Computed values

rubidium manganese oxide Rb3MnO4 (C2) by DFT-HSE06 => sizes of the largest moments within atomic spheres (Mn) 1.58 μB
KAc2CuO5 (P4/mbm) by DFT-r2SCAN => volume 16.2 Å³ per atom